With DFT-LDA, we obtain for the (110) surface plane of NiSiAs (F-43m) (3.9 Å thick) a WF of 5.02 eV.
With rev-vdW-DF2, we obtain for a sheet of CdSnI3Br (Cm) (2 layers) an electron band mass of 0.41 m₀.
Calculations on the (010) surface of Al2GaP2As (Imm2) (3.9 Å film) with RPBE+D3 (remark: doubtful: it includes the strain energy of another functional's geometry) yield a surface energy per unit area of 0.81 J/m².
Calculations on the (11-20) surface plane of Cd2HgS2Te (P3m1) (8.6 Å thick) with PET-OMAD-S (machine-learned potential) yield a surface energy per unit area of 0.23 J/m².